Computed values

Calculations on BaCaYTaO6 in F-43m with DFT-PBE (remark: doubtful) yield a directionally averaged hole effective mass (harmonic mean) of 1.387 mₑ.
With DFT-PBE, we obtain for RbBSe3 in P21/c (+0.8% isotropic strain within the (100) plane) a directionally averaged hole effective mass (harmonic mean) of 1.366 mₑ, a strain energy of 0.437 meV per atom and a mean in-plane normal stress in the tension-positive convention of 0.291 GPa.
With DFT (LDA), we obtain for ordered Ga0.4Al0.6P0.4As0.6 in R3m a directionally averaged hole effective mass (harmonic mean) of 0.210 mₑ.
Calculations on LaScB2O6 in R-3 (ε_[11-20] = -1.5%, uniaxial) with vdW-DF-C09 (remark: doubtful) yield a directionally averaged hole effective mass (harmonic mean) of 1.742 mₑ.